Ti2CN [R-3m], neutral O at an interstitial site, 28-site supercell, all Δμ = 0 relative to the elemental phases by MACE-MPA-0 (machine-learned potential) → formation energy 1.58 eV
HfTaNbC3 [I4mm], neutral Hf-on-Nb antisite defect, 30-site supercell, all Δμ = 0 relative to the elemental phases by PET-OMat-S (machine-learned potential) → formation energy -1.10 eV
BaFe2Al9 [P6/mmm], neutral missing Al atom (2-fold site), 24-site supercell, all Δμ = 0 relative to the elemental phases by PBEsol → formation energy 2.80 eV
tantalum(IV) carbide [P6_3mc], neutral C self-interstitial, C-rich limit, 32-atom supercell by PET-MAD-S 1.6 (machine-learned potential) → formation energy 2.10 eV
GeSi15 [P3m1], neutral Si self-interstitial, Ge-rich limit, 48-atom supercell by MACE-MPA-0 (machine-learned potential) → formation energy 2.62 eV
Li3BS3 [Pnma], neutral S vacancy (site 1 of 2), 28-atom cell, from the pure elements by PBEsol+D3(BJ) (remark: doubtful: it includes the strain energy of another functional's geometry) → formation energy 4.30 eV
WMoSe2S2 [P-6m2], neutral W-on-Se antisite defect, 24-site supercell, all Δμ = 0 relative to the elemental phases by rev-vdW-DF2 → formation energy 5.68 eV
stannic sulfide, neutral missing Sn atom in a sheet, Sn-rich limit, 36-atom supercell by PBEsol → formation energy 4.03 eV
W2SSe3 [P3m1], neutral W-on-Se antisite (site 1 of 3), 24-atom cell, from the pure elements by MACE-MPA-0 (machine-learned potential) (remark: doubtful: it includes the strain energy of another functional's geometry) → formation energy 4.66 eV
InGa2N3 [P6_3mc], neutral missing In atom, 36-site supercell, all Δμ = 0 relative to the elemental phases by PBE+D3 (remark: doubtful: it includes the strain energy of another functional's geometry) → formation energy 5.90 eV
ditantalum silicide [I4/mcm], neutral missing Ta atom, Si-rich limit, 24-atom supercell by PBE → formation energy 2.15 eV
graphite (carbon) [P6_3/mmc], neutral C vacancy (site 1 of 2), 36-site supercell, all Δμ = 0 relative to the elemental phases by MACE-MPA-0 (machine-learned potential) (remark: doubtful: it includes the strain energy of another functional's geometry) → formation energy 7.11 eV
RbAuIBr2 [P-1], neutral Rb self-interstitial, 30-site supercell, all Δμ = 0 relative to the elemental phases by PBE (remark: doubtful: it includes the strain energy of another functional's geometry) → formation energy -1.81 eV
sodium tetrathiotantalate [P-43m], neutral missing S atom, 32-site supercell, all Δμ = 0 relative to the elemental phases by PBEsol → formation energy 3.71 eV
3R-copper indium oxide, neutral In-on-Cu antisite defect, 28-site supercell, all Δμ = 0 relative to the elemental phases by PET-OMat-S (machine-learned potential) → formation energy 0.25 eV
Sc2GaAlO6 [R3], neutral missing O atom (site 2 of 2), 40-site supercell, all Δμ = 0 relative to the elemental phases by r2SCAN → formation energy 5.90 eV
TaHf5CN5 [P3m1], neutral missing N atom (site 3 of 5), 36-site supercell, all Δμ = 0 relative to the elemental phases by PBEsol → formation energy 3.21 eV
yttrium hexaboride [Pm-3m], neutral C at an interstitial site, Y-rich limit, 28-atom supercell by r2SCAN → formation energy 3.38 eV
Ni3InBi [P-6m2], neutral Ni-on-In antisite defect, 30-site supercell, all Δμ = 0 relative to the elemental phases by MACE-MPA-0 (machine-learned potential) → formation energy 1.89 eV
RuAl2 [Fddd], neutral Ru vacancy, 24-atom cell, Al-rich by PBEsol → formation energy 1.47 eV
MoVTe4 [P-6m2], neutral Mo vacancy, 24-atom cell, from the pure elements by MACE-MPA-0 (machine-learned potential) (remark: doubtful: it includes the strain energy of another functional's geometry) → formation energy 2.02 eV
TiNbAl6 [Cmmm], neutral missing Nb atom, 32-site supercell, all Δμ = 0 relative to the elemental phases by PBE (remark: doubtful: it includes the strain energy of another functional's geometry) → formation energy 2.56 eV
SnGe3Si2N8 [Pm], neutral missing N atom (site 3 of 8), 42-site supercell, all Δμ = 0 relative to the elemental phases by PET-OMat-S (machine-learned potential) → formation energy 3.74 eV
Pb5SnS4Se2 [P1], neutral missing Pb atom (site 2 of 5), 36-site supercell, all Δμ = 0 relative to the elemental phases by PBEsol (remark: doubtful) → formation energy 1.62 eV